Computed values

Q: What does r2SCAN+U and HSE06 give for CrIn₂O₆V in #146?
A: The largest shear thickness coupling k2 is 13.8 %, the largest clamped film e31f is 1.66 C/m² and the largest harvesting figure is 21.6 GPa.

Q: What does r2SCAN+rVV10 give for GeP2 in Pbam (at 300 K)?
A: The lattice thermal conductivity within one 100 nm grain (a) is 4.5 W/(m K), the lattice thermal conductivity within one 100 nm grain (b) is 1.1 W/(m K) and the lattice thermal conductivity within one 100 nm grain (c) is 29 W/(m K).

Q: What does r2SCAN+U give for SrMn7O12 in Im-3 (remark: without LO-TO splitting)?
A: The highest zone-center phonon frequency is 579 cm⁻¹.

Q: What does r²SCAN give for CdK₂Sn in #63 (at a temperature of 300 K)?
A: The lattice thermal conductivity (a) is 0.64 W/(m K), the lattice thermal conductivity (b) is 0.72 W/(m K) and the lattice thermal conductivity (c) is 0.94 W/(m K).

Q: What does r²SCAN give for CoFe₃ in #123?
A: The mean phonon frequency (Fe) is 235 cm-1 and the mean phonon frequency (Co) is 229 cm-1.

Task: estimate the r2SCAN+SOC result for CB electrons in monoclinic Cu₂S₃Si (remark: The undoped crystal's own electrons and holes change the coefficient by 10 μV/K or more up to 10¹⁸ per cm³ at 900 K, and the second set's often at heavier doping and lower temperature too. Those values hang on the gap, and on giving electrons and holes the same relaxation time. r2SCAN usually makes a gap too narrow. HSE06 gives these bands a gap of 1.75 eV).
Answer: Seebeck coefficient at 600 K (doping 1e+18 per cm³) -659 μV/K, Seebeck coefficient at 600 K (doping 1e+19 per cm³) -461 μV/K, Seebeck coefficient at 600 K (doping 1e+20 per cm³) -268 μV/K and Seebeck coefficient at 600 K (doping 1e+21 per cm³) -96 μV/K

Q: What does r2SCAN+U give for CaFeP2O7 in P-1?
A: The net magnetic moment is 0.00 μB per atom.

Q: What does r2SCAN+SOC give for electrons in InB3O6 in C2?
A: The Seebeck coefficient at 900 K (doping 1e+18 per cm³) is -575 μV/K, the Seebeck coefficient at 900 K (doping 1e+19 per cm³) is -378 μV/K, the Seebeck coefficient at 900 K (doping 1e+20 per cm³) is -190 μV/K and the Seebeck coefficient at 900 K (doping 1e+21 per cm³) is -58 μV/K.